| Crystal | Space group | System | Method | Result |
|---|---|---|---|---|
| Li2Co2P3O11 | No. 1 | element: Li | r²SCAN | binding energy averaged over all Li atoms in the crystal 4.42 eV/atom; average potential vs. Li metal for complete Li removal 4.42 V; volume change upon lithium uptake relative to the lithium-free structure 8.2 %; energy of the fully Li-extracted structure relative to competing phases 58 meV per atom; V_avg for complete Li removal 4.42 V |
| LiCuVO4 | Imma | element: Li | r2SCAN+U | binding energy averaged over all Li atoms in the crystal 4.37 eV/atom; average potential vs. Li metal for complete Li removal 4.37 V; volume change upon lithium uptake relative to the lithium-free structure 8.8 %; energy of the fully Li-extracted structure relative to competing phases 76 meV per atom; V_avg for complete Li removal 4.37 V |
| LiMnPO4 | Cmcm | element: Li | r2SCAN+U | binding energy averaged over all Li atoms in the crystal 3.59 eV/atom; average potential vs. Li metal for complete Li removal 3.59 V; volume change upon lithium uptake relative to the lithium-free structure 10.5 %; energy of the fully Li-extracted structure relative to competing phases -47 meV per atom; V_avg for complete Li removal 3.59 V |
| Li2Mn2S3O12 | No. 42 | element: Li | r2SCAN+U | binding energy averaged over all Li atoms in the crystal 4.80 eV/atom; average potential vs. Li metal for complete Li removal 4.80 V; volume change upon lithium uptake relative to the lithium-free structure 6.8 %; V_avg for complete Li removal 4.80 V |
| CoCaLiF6 | No. 15 | element: Li | r2SCAN+U | binding energy averaged over all Li atoms in the crystal 6.23 eV/atom; average potential vs. Li metal for complete Li removal 6.23 V; volume change upon lithium uptake relative to the lithium-free structure 3.3 %; energy of the fully Li-extracted structure relative to competing phases 6 meV per atom; gravimetric energy density as a cathode for Li-ion batteries 759 Wh/kg |
| V2LiO5 | No. 1 | element: Li | r2SCAN+U | binding energy averaged over all Li atoms in the crystal 3.60 eV/atom; average potential vs. Li metal for complete Li removal 3.60 V; volume change upon lithium uptake relative to the lithium-free structure -2.1 %; energy of the fully Li-extracted structure relative to competing phases 12 meV per atom; V_avg for complete Li removal 3.60 V |
| MoHgLiO4 | No. 2 | element: Li | r²SCAN | binding energy averaged over all Li atoms in the crystal 3.73 eV/atom; average potential vs. Li metal for complete Li removal 3.73 V; volume change upon lithium uptake relative to the lithium-free structure 25.5 %; energy of the fully Li-extracted structure relative to competing phases 59 meV per atom |
| VSrLiF6 | No. 163 | element: Li | r2SCAN+U | binding energy averaged over all Li atoms in the crystal 4.01 eV/atom; average potential vs. Li metal for complete Li removal 4.01 V; volume change upon lithium uptake relative to the lithium-free structure 3.6 %; energy of the fully Li-extracted structure relative to competing phases 22 meV per atom; V_avg for complete Li removal 4.01 V |
| Ni4LiO5 | No. 87 | element: Li | r2SCAN+U | binding energy averaged over all Li atoms in the crystal 4.29 eV/atom; average potential vs. Li metal for complete Li removal 4.29 V; volume change upon lithium uptake relative to the lithium-free structure 3.0 %; energy of the fully Li-extracted structure relative to competing phases 101 meV per atom; V_avg for complete Li removal 4.29 V |
| O3-CoLiO2 | - | element: Li | r2SCAN+U | binding energy averaged over all Li atoms in the crystal 4.30 eV/atom; average potential vs. Li metal for complete Li removal 4.30 V; volume change upon lithium uptake relative to the lithium-free structure 1.5 %; energy of the fully Li-extracted structure relative to competing phases 186 meV per atom; V_avg for complete Li removal 4.30 V |
| LiMn2AsO6 | R3 | element: Li | r²SCAN | binding energy averaged over all Li atoms in the crystal 3.69 eV/atom; average potential vs. Li metal for complete Li removal 3.69 V; volume change upon lithium uptake relative to the lithium-free structure 4.8 %; energy of the fully Li-extracted structure relative to competing phases 78 meV per atom; V_avg for complete Li removal 3.69 V |
| NiLiPO4 | No. 7 | element: Li | r2SCAN+U | binding energy averaged over all Li atoms in the crystal 4.79 eV/atom; average potential vs. Li metal for complete Li removal 4.79 V; volume change upon lithium uptake relative to the lithium-free structure -5.4 %; energy of the fully Li-extracted structure relative to competing phases 187 meV per atom; V_avg for complete Li removal 4.79 V |